Calculated properties

* pyrite-type PdN$_{2}$, Ag$_{Pd}$ center, 1 of 8 replaced: HSE06 (remark: doubtful: the k-points may have missed a band edge, or a crossing of bands) calculated largest gap near E$_{F}$ 0.435 eV
* Cd5HgS3Se3 in Cm, Zn substituting for Cd (site 1 of 5), 1 in 15: PBEsol calculated largest gap near E$_{F}$ 0.479 eV, calculated gap between the highest occupied and lowest unoccupied levels 0.479 eV
* Ga$_{6}$AlAs$_{7}$ in R3, No. 146, neutral Ga$_{As}$ center (site 3 of 3), 42-site supercell: r2SCAN calculated largest gap near E$_{F}$ 0.835 eV, calculated gap between the highest occupied and lowest unoccupied levels 0.000 eV
* 2H-YCuO$_{2}$ in P6$_{3}$/mmc, No. 194: DD-PBE0 calculated largest gap near E$_{F}$ 4.393 eV, calculated gap between the highest occupied and lowest unoccupied levels 4.393 eV; vs lab value: YCuO2 (phase not stated): optical gap 3.5 eV
* CuB2C8N8, two-dimensional structure: HISS calculated largest gap near E$_{F}$ 5.805 eV, calculated gap between the highest occupied and lowest unoccupied levels 5.805 eV, largest local magnetic moment (spin contribution) 0.834 μB
* LiVF$_{6}$ in C2/m, No. 12: r2SCAN+D3(BJ)-ATM calculated largest gap near E$_{F}$ 3.425 eV, calculated gap between the highest occupied and lowest unoccupied levels 3.425 eV
* InGa$_{3}$P$_{2}$As$_{2}$ in Pmm2, No. 25: DD-r2SCANH calculated largest gap near E$_{F}$ 1.380 eV, calculated gap between the highest occupied and lowest unoccupied levels 1.380 eV
* geikielite (MgTiO3) in R-3, Na substituting for Ti, 1 in 8: TPSSh calculated largest gap near E$_{F}$ 2.444 eV, calculated gap between the highest occupied and lowest unoccupied levels 1.750 eV, total spin magnetic moment of the cell 3 μB, largest local magnetic moment (spin contribution) 0.583 μB; vs lab value: undoped MgTiO3 (R-3): band gap 3.7 eV (298 K)